Computed values

At the HSE06 (partly with r2SCAN force constants) + T-matrix and Boltzmann transport level, Rh substituting for In (Rh_In) in c-diindium trioxide (In position of site symmetry S6, charge state 0) (remark: the same calculation in r2SCAN missed its lab check) shows a lattice contribution to the thermal conductivity at 300 K with 1 × 10¹⁷ defects per cm³ of 12.8 W/mK, a lattice component of the thermal conductivity at 300 K with 1 × 10¹⁸ defects per cm³ of 12.8 W/mK, a lattice heat conductivity for 1 × 10¹⁹ defects per cubic centimeter at 300 K of 12.7 W/mK, a 300 K lattice thermal conductivity at a defect density of 1E20 cm-3 of 12.4 W/mK and a κL at 300 K with 1 × 10²¹ defects/cm³ of 10.3 W/mK.